Simulation summary

Q: What does PBEsol+SOC give for the (110) surface of L10 FeNi in P4/mmm (7.0 Å film)?
A: The magnetic moment is 1.67 μB/atom.

Task: estimate the AM05 result for tetragonal Pd2CoFeAs2 in P-4m2.
Answer: magnetic moment 0.13 μB/atom

Q: What does r2SCAN give for a (100) film of BaCoNiP2 (about 8 Å thick, with Eu for the outermost Ba)?
A: The magnetic moment is 0.78 μB/atom.

Task: estimate the PBEsol result for the (110) surface of K2MnH6 in Fm-3m (5.7 Å film).
Answer: magnetic moment 0.33 μB/atom